B4MoNb2Zr (space group #12); SevenNet-l3i5 (machine-learned potential); mean atomic volume 12.7 Å^3/atom
Ir7Ti (space group #225), substitutional Ni on the Ir site (NiIr) (next to 10 Ir and 2 Ti), substituted fraction x = 1/28; DFT-PBEsol; near-Fermi-level density of states (DOS, window half-width ≈ 0.4 eV) 0.757 states/eV per atom